* GeSc2Te4 (space group R3m): DFT (LDA) density of electronic states g(E) within roughly 0.2 eV on either side of the Fermi level 0.231 states/eV per atom
* NbHfO4 (space group Cmmm, No. 65), pressure: 8 GPa: LDA+U density of electronic states g(E) within roughly 0.2 eV on either side of the Fermi level 0.469 states/eV per atom
* Na3Hg (space group Fm-3m), at 1.5 GPa: DFT (PBEsol) density of electronic states g(E) within roughly 0.2 eV on either side of the Fermi level 0.402 states/eV per atom, mean Fermi velocity ⟨v_F⟩ 8.172 10⁵ m/s
* Li2Ca (space group Fd-3m, No. 227): DFT (r2SCAN) density of electronic states g(E) within roughly 0.2 eV on either side of the Fermi level 0.750 states/eV per atom
* MnZnTe2 (space group R3m, No. 160), in the CoZnTe2 lattice: r²SCAN+rVV10 density of electronic states g(E) within roughly 0.2 eV on either side of the Fermi level 0.123 states/eV per atom, spin polarisation of the electronic states near the Fermi level -27.79 %, maximum site-projected spin moment 4.260 μB
* IrCoAl2 (space group P4/mmm), +0.8% uniaxial strain along [100]: DFT (PBE) density of electronic states g(E) within roughly 0.2 eV on either side of the Fermi level 0.270 states/eV per atom, mean Fermi velocity ⟨v_F⟩ 4.584 10⁵ m/s, spin polarisation of the electronic states near the Fermi level 25.18 %, maximum site-projected spin moment 0.321 μB
* NbWSi (space group P-62m, No. 189): DFT (LDA) (remark: doubtful) density of electronic states g(E) within roughly 0.2 eV on either side of the Fermi level 0.367 states/eV per atom
* Pd3In3Sn2 (space group R3m, No. 160): DFT (r2SCAN) density of electronic states g(E) within roughly 0.2 eV on either side of the Fermi level 0.379 states/eV per atom
* VMoSe4 (space group P-6m2, No. 187), in the NbMoSe4 lattice: DFT (PBE) density of electronic states g(E) within roughly 0.2 eV on either side of the Fermi level 0.188 states/eV per atom, spin polarisation of the electronic states near the Fermi level -44.92 %, maximum site-projected spin moment 1.194 μB
* Hf2ZrTiN4 (space group Cmmm, No. 65): PW91 density of electronic states g(E) within roughly 0.2 eV on either side of the Fermi level 0.354 states/eV per atom
* Ru5Ni3 (space group Pmm2, No. 25), -1.2% equibiaxial strain in (001): DFT (PBEsol) density of electronic states g(E) within roughly 0.2 eV on either side of the Fermi level 1.181 states/eV per atom, E_strain 6.021 meV/atom, mean in-plane stress (negative in compression) -6.556 GPa
* B1 InN: PBEsol+SOC density of electronic states g(E) within roughly 0.2 eV on either side of the Fermi level 0.081 states/eV per atom
* Si3GeSn2 (space group Imm2), +1% biaxial strain in the (001) plane: DFT (LDA) (remark: doubtful) density of electronic states g(E) within roughly 0.2 eV on either side of the Fermi level 0.044 states/eV per atom
* β-brass (CuZn) (space group Pm-3m, No. 221), pressure: 10 GPa: DFT (PBE) density of electronic states g(E) within roughly 0.2 eV on either side of the Fermi level 0.241 states/eV per atom, mean Fermi velocity ⟨v_F⟩ 13.56 10⁵ m/s, orientationally averaged unscreened plasma frequency 9.814 eV, ⟨ρλ⟩ (orientational average) 6.975 10⁻¹⁶ Ω m²
* alpha-WC, (0001) biaxial strain, ε_∥ = -4.5%, ε_⊥ = 0: DFT (PBEsol) density of electronic states g(E) within roughly 0.2 eV on either side of the Fermi level 0.128 states/eV per atom, E_strain 145.5 meV/atom, mean in-plane stress (negative in compression) -55.67 GPa
* TaGe (space group F-43m, No. 216): DFT (PBE) density of electronic states g(E) within roughly 0.2 eV on either side of the Fermi level 0.855 states/eV per atom, mean Fermi velocity ⟨v_F⟩ 3.668 10⁵ m/s
* HfZr2Nb2N5 (space group R3m, No. 160), uniaxial ε_[0001] = +1%, ε_⊥ = 0: DFT (PBE) density of electronic states g(E) within roughly 0.2 eV on either side of the Fermi level 0.363 states/eV per atom, E_strain 1.454 meV/atom, stress along the uniaxial loading direction (positive for tension) 4.123 GPa
* ScTaNO (space group P-6m2): DFT (PBE) density of electronic states g(E) within roughly 0.2 eV on either side of the Fermi level 0.523 states/eV per atom
* Hf2ZrCN2 (space group P-3m1), +1% uniaxial strain along [0001]: DFT (PBE) density of electronic states g(E) within roughly 0.2 eV on either side of the Fermi level 0.265 states/eV per atom
* L12 Ni3Pt (space group Pm-3m, No. 221): DFT (PBE) density of electronic states g(E) within roughly 0.2 eV on either side of the Fermi level 1.604 states/eV per atom, spin polarisation of the electronic states near the Fermi level -70.88 %, shear modulus (VRH average) 92.84 GPa, E_Hill 242.1 GPa, elastic tensor component C11 287.0 GPa, elastic tensor component C12 165.3 GPa
* FeCoNi2 (space group Pmmm, No. 47), -3% equibiaxial strain in (001): DFT (r2SCAN) density of electronic states g(E) within roughly 0.2 eV on either side of the Fermi level 0.628 states/eV per atom, mean Fermi velocity ⟨v_F⟩ 3.870 10⁵ m/s, spin polarisation of the electronic states near the Fermi level -59.49 %, maximum site-projected spin moment 2.866 μB
* IrNi3Si2 (space group P-3m1): DFT (LDA) density of electronic states g(E) within roughly 0.2 eV on either side of the Fermi level 0.402 states/eV per atom
* WNb2C3 (space group P-3m1, No. 164), -2% equibiaxial strain in (0001): vdW-DF2 density of electronic states g(E) within roughly 0.2 eV on either side of the Fermi level 0.422 states/eV per atom
* BaTaNb2O6 (space group Cm, No. 8): DFT (PBEsol) density of electronic states g(E) within roughly 0.2 eV on either side of the Fermi level 0.323 states/eV per atom